Simulation summary

1. Pd₄Mn [P-1, no. 2]: SCAN+rVV10 net magnetic moment 0.00 μB/atom
2. AlCr₄N₃ [P6₃/mmc, no. 194]: HSE06 net magnetic moment 1.41 μB/atom
3. MoO₂ [Pa-3, no. 205], in the RuO₂ lattice: SCAN+rVV10 net magnetic moment 0.66 μB/atom
4. RuLi₂O₃ [C2/c, no. 15], C2-type order, 56% pairs of dissimilar atoms: SOGGA11 net magnetic moment 0.19 μB/atom
5. NbFePb₂O₆ [Fm-3m, no. 225]: r2SCAN+SOC (remark: not the ground state) net magnetic moment 0.50 μB/atom
6. NbHfVS₆ [R3, no. 146]: optB88-vdW net magnetic moment 0.18 μB/atom
7. InMo₃O₉ [P6mm, no. 183], +1.2% uniaxial strain parallel to [0001]: r2SCAN net magnetic moment 0.08 μB/atom
8. C₁₀H₂₄N₂NiO₆ [C2, no. 5], pressure: 1 GPa: HISS net magnetic moment 0.05 μB/atom
9. VNbBr₆ [Fm-3m, no. 225]: PBEsol net magnetic moment 0.24 μB/atom
10. MnInAgTe₂ [I-4m2, no. 119]: GAM net magnetic moment 0.00 μB/atom
11. FeTi₂N [R-3m, no. 166]: r2SCAN+rVV10 net magnetic moment 0.32 μB/atom
12. Co₂Fe₄Ti₇ [C2/m, no. 12], pressure: 3 GPa: r2SCAN (remark: doubtful) net magnetic moment 0.47 μB/atom